α-ThSi2-type LaGe2: calculated and measured properties

Band gap
- calculated, PBEsol: 0.00 eV
- calculated, HSE06: 0.00 eV
- calculated, AM05: 0.00 eV
- calculated, TPSS: 0.00 eV
- calculated, LDA+SOC: 0.00 eV
- calculated, PBE: 0.00 eV
- calculated, HSEsol: 0.00 eV
- calculated, PBE+D3: 0.00 eV
- calculated, MS2: 0.00 eV
- calculated, LDA: 0.00 eV
- calculated, MN15-L: 0.00 eV
- calculated, r²SCAN+rVV10: 0.00 eV
- calculated, r²SCAN: 0.00 eV
- measured: 0 eV (ThSi2 type (tI12), a metal, no gap)